Simulation summary

Q: What does ωB97M-V//ωB97X-D3(BJ) give for gaseous EtC≡CEt (name: 3-hexyne)?
A: The change in the cation's energy on relaxing from the neutral's geometry is -0.17 eV.

Q: What does transition-state theory on HSE06-D3(BJ)//r2SCAN+rVV10 with a ωB97M-V cluster correction give for the reaction N-H* + AlMe2(OiPr) → N-AlMe2* + iPrOH (first ligand exchange) on β-phase Si<sub>3</sub>N<sub>4</sub>(0001) at coverages of 6.0 NH<sub>2</sub> nm⁻² and 6.0 NH nm⁻² (1.50 nm² cell) (remark: r2SCAN+rVV10 missed its lab check on barriers; the products lie above the transition state)?
A: The log10 of the rate constant of crossing the barrier in s⁻¹ (from the adsorbed state, 100 °C) is -1.9, the log10 of the rate constant of crossing the barrier in s⁻¹ (from the adsorbed state, 200 °C) is 1.2, the log10 of the rate constant of crossing the barrier in s⁻¹ (from the adsorbed state, 300 °C) is 3.2 and the log10 of the rate constant of crossing the barrier in s⁻¹ (from the adsorbed state, 400 °C) is 4.6.